According to harmonic transition-state theory on rev-vdW-DF2, loss of one Cl atom from adsorbed MoCl5 to the surface, forming MoCl4* and Cl*, on Si-terminated Mo5Si3(110) (remark: this method missed its lab check on barriers; a bond is so stretched that an adsorbate may be little more than its pieces; it probably has a faster way to split) has a log10 of the backward rate constant in s⁻¹ (300 °C, per site at unit coverages) of 1.2.
At the r2SCAN-D4//ωB97X-D3(BJ) level, the reaction MnF4(g) → MnF3(g) + F(g) (remark: not checked against measurements) shows a bond dissociation energy at 0 K of 3.08 eV.
At the r2SCAN+rVV10 level, the HCl adsorption complex on O-terminated TiN(111), with the O overlayer continuing the N sublattice at 1 ML and one third of its atoms bonded to H (molecularly adsorbed at 1.08 per nm²) (remark: not checked against measurements; an idealized termination) shows an adsorption energy (negative if bound) of -0.58 eV.
According to r2SCAN+rVV10, the reaction RuO4 → RuO3* + O* on Mo(110) surface covered by half a monolayer of oxygen on triply coordinated sites in a (2×1) pattern (1.12 nm² periodic slab model) (remark: this method missed its lab check on barriers; a higher saddle may lie on the way; other bonds change too) has a transition-state energy (relative to the separated reactants) of -6.77 eV.